formula	system	theory	remark	result
monoclinic HfO₂, space group P21/c, doped with calcium (3.12% of cation sites) and containing 1.56% compensating oxygen vacancies	clamped to the polar phase's (001) plane at -2% biaxial strain, in its own lowest orientation, one quasi-random Hf31CaO63 cell	r2SCAN+rVV10	not checked against measurements	mean static k value at fixed strain 16.3; out-of-plane static permittivity at fixed strain, long axis along the film normal and twofold axis in plane 14.3; mean optical dielectric constant 4.56; minimum principal static dielectric constant (clamped, constant strain) 13.9; intermediate principal static dielectric constant (strain-clamped) 17.2; maximum principal static dielectric constant, strain-clamped 17.9
monoclinic Hf₀.₅Zr₀.₅O₂, space group P21/c, doped with nickel (9.38% of cation sites) and containing 4.69% compensating oxygen vacancies	stress-free, one quasi-random Zr15Hf14Ni3O61 cell	r2SCAN+rVV10	-	mean static k value at fixed strain 17.6; minimum principal static dielectric constant (clamped, constant strain) 15.0; intermediate principal static dielectric constant (strain-clamped) 18.3; maximum principal static dielectric constant, strain-clamped 19.4
monoclinic ZrO₂, space group P21/c	clamped to the polar phase's (001) plane at -2% biaxial strain, in its own lowest orientation	PBEsol	not checked against measurements	mean static k value at fixed strain 19.6; out-of-plane static permittivity at fixed strain, long axis along the film normal and twofold axis in plane 16.4; mean optical dielectric constant 5.34; minimum principal static dielectric constant (clamped, constant strain) 16.2; intermediate principal static dielectric constant (strain-clamped) 20.7; maximum principal static dielectric constant, strain-clamped 21.9
Sr-substituted polar orthorhombic HfO₂ with Sr on 3.12% of cation sites and 1.56% of the O sites vacant to compensate it	(111) film at -3% biaxial strain, one quasi-random Hf31SrO63 cell	LDA	not checked against measurements	mean static k value at fixed strain 20.4; ε⊥ (static, normal to the film plane, fixed strain) 22.3; mean optical dielectric constant 5.14; static dielectric constant along the long a axis at fixed strain 17.9; εb at fixed strain (static) 21.0; static dielectric constant parallel to the polarization axis c at constant strain 22.3